DFT results

According to r²SCAN, interstitial O near the interface of monoclinic HfO2(001) on amorphous SiO2 (0.1 Å into the monoclinic HfO2 from interface 1, bonded to 1 O at charge +2, bonded to 2 Si at charge -2) (remark: one site in one model; shallow levels aren't counted; includes a wider rearrangement of the stack; the defect moves or rebonds away from this site; its depth differs with its charge) has a stable charge with the Fermi level at the VBM of monoclinic HfO2 of 2 e and a stable charge with the Fermi level at the CBM of monoclinic HfO2 of -2 e.